DFT results

Within DFT (r2SCAN), LiNb3O8 [Cm] (at 8 GPa) is found to have an ε(0) of 22.6. Experiment gives LiNb3O8 (P21/c) at ambient pressure a static permittivity of 34 (ceramic, at microwave frequency).

KSrRhH6 [F-43m] ((110) plane strained biaxially by +1%) was studied in r2SCAN+D3(BJ)-ATM, where its ε(0) equals 7.8.

Within DFT (r2SCAN), MgZn5Te2Se4 [Cm] (remark: doubtful) is found to have an ε(0) of 9.5.

MgHgS2 [R-3m] was studied in DFT-PBEsol, where its ε(0) equals 8.6.

Rb4H4TeS3 [Cm] was studied in DFT-PBEsol, where its ε(0) equals 8.6.

LiCaCoH6 [F-43m] ((110) plane strained biaxially by +2%) was studied in DFT (r2SCAN), where its ε(0) equals 12.8.

BaPbLu4O8 [Amm2] ((001) plane strained biaxially by -3%) was studied in DFT (r2SCAN), where its ε(0) equals 28.3.

Within DFT (r2SCAN), K2TlInCl8 [I-4] (pressurized to 2 GPa) is found to have an ε(0) of 8.2.

Ca2SiGeO6 [Pmc21] was studied in DFT-PBEsol, where its ε(0) equals 15.8.

Within DFT-PBEsol, YGe2TaO8 [I-4] is found to have an ε(0) of 21.6.

Within DFT (r2SCAN), ZrTi2Pt3Si3 [P3m1] ((0001) plane strained biaxially by +2%) is found to have an ε(0) of 21.5.

BeCdZn2S4 [R3m] (-1.5% biaxial strain in the (0001) plane) was studied in DFT (r2SCAN), where its ε(0) equals 8.6.